First-principles data

When a C atom (in C14H17Ru; bonded to 3 H and C; 4.9 Å above the adsorbate-free surface's top heavy atom) of reacted Ru(EtCp)2 (split into C14H17Ru (on Ir) and H (on Ir)) on Ir(111) (clean surface) (adsorption density 0.98 nm⁻²) is calculated with PBEsol ΔSCF on r2SCAN+rVV10 geometries (remark: its lab check passed, but had no case like this; other products may be lower; the hole is probably overscreened in this small cell; a charge-transfer final state, so the main line may lie higher), the C 1s core-level binding energy (CLBE, Fermi-level reference, aligned to one measured peak) is 285.33 eV. We ran r2SCAN ΔSCF on r2SCAN+rVV10 geometries on a C atom (in C2H3O; bonded to O and C, and to Ni of the surface) of reacted acetic acid (split into C2H3O (on Al and Ni) and OH (on Al and Ni)) on clean NiAl(110) (adsorption density 1.08 nm⁻²) (remark: its lab check passed, but had no case like this; other products may be lower) and found that its C 1s core-level binding energy (CLBE, Fermi-level reference, aligned to one measured peak) is 285.26 eV. We ran HSE06 ΔSCF on r2SCAN+rVV10 geometries on a C atom (in a molecule with no bond to the surface; bonded to 2 H and 2 C; one of 2 alike) of intact adsorbed (benzene)(1,3-cyclohexadiene)ruthenium on α-cristobalite SiO₂ (101) with silanol number α_OH = 4.9 nm⁻² (single silanols) (adsorption density 0.61 nm⁻²) (remark: its lab check passed, but had no case like this) and found that its C 1s binding energy (referenced to the vacuum level of the adsorbate-free surface, calibrated to one measured line) is 289.97 eV. When a C atom (bonded to 2 H and 2 C) of intact adsorbed butanal on Mo(110) (clean surface) (adsorption density 0.89 nm⁻²) is calculated with RPBE ΔSCF on r2SCAN+rVV10 geometries (remark: its lab check passed, but had no case like this), the C 1s core-level binding energy (CLBE, Fermi-level reference, aligned to one measured peak) is 285.07 eV. We ran r2SCAN ΔSCF on r2SCAN+rVV10 geometries on a C atom (in C12H14Hf; bonded to 3 C and Hf; C-C 1.41 to 1.49 Å, C-Hf 2.62 Å) of the adsorbed product of the step O-H* + O-Hf(MeCp)2(OMe)* → (O)2Hf(MeCp)2* + MeOH (earlier: Hf(MeCp)2Me(OMe) binds at O-H and loses Me as CH4) on hydroxylated monoclinic HfO2(-111), with 2.3 terminal OH and 2.3 bridging OH per nm² (coverage 0.76 per nm²) (remark: its lab check passed, but had no case like this; the product may have lower forms) and found that its C 1s binding energy (referenced to the vacuum level of the adsorbate-free surface, calibrated to one measured line) is 289.84 eV. We ran PBEsol ΔSCF on r2SCAN+rVV10 geometries on a C atom (in C2H4O2; bonded to 2 O and C, and to Si of the surface) of reacted acetic acid (inserted into a surface Si-Si bond) on Si(100)-(2×1), with one H on each dimer atom (coverage 0.85 per nm²) (remark: other products may be lower) and found that its C 1s binding energy (referenced to the vacuum level of the adsorbate-free surface, calibrated to one measured line) is 292.00 eV. When a C atom (in C4H10Ga; bonded to 3 H and C; C-C 1.54 Å) of reacted GaEt3 (split into C4H10Ga (on Al and O) and C2H5 (on Al)) on pristine α-Al₂O₃(0001) (adsorption density 0.73 nm⁻²) is calculated with HSE06 ΔSCF on r2SCAN+rVV10 geometries (remark: its lab check passed, but had no case like this; other products may be lower), the C 1s binding energy (referenced to the vacuum level of the adsorbate-free surface, calibrated to one measured line) is 290.02 eV. We ran r2SCAN ΔSCF on r2SCAN+rVV10 geometries on a C atom (in C10H14InO4; bonded to O and 2 C; one of 4 alike) of the adsorbed product of the step O-H* + In(acac)3 → O-In(acac)2* + Hacac on non-crystalline InGaZnO₄ carrying 6.9 OH per nm² of surface (adsorption density 0.86 nm⁻²) (remark: its lab check passed, but had no case like this; one small patch, and a learned potential made the glass; the surface is metastable, as it has a lower form; the product may have lower forms; less sure, as electrons probably drifted into a level that the hole pulls down) and found that its C 1s binding energy (referenced to the vacuum level of the adsorbate-free surface, calibrated to one measured line) is 292.00 eV.